First-principles data

Al₂NiPt (space group I4̄m2) | MACE-MPA-0 (machine-learned potential) | bulk modulus 178 GPa
BaHOI (space group P63mc), at 1.5 GPa | r²SCAN+D4 (remark: without LO-TO splitting) | highest zone-center phonon frequency 3724 cm⁻¹
AlAsB₃P₃ (space group Amm2) | r2SCAN | volume 14.4 Å³ per atom
Sc2ZrPt3 (space group Immm) | SOGGA11 | formation energy -1.24 eV per atom